Calculated properties

Task: estimate the rMS-RPBEl result for Pt2AgZn (Pmm2).
Answer: formation energy per atom -0.18 eV per atom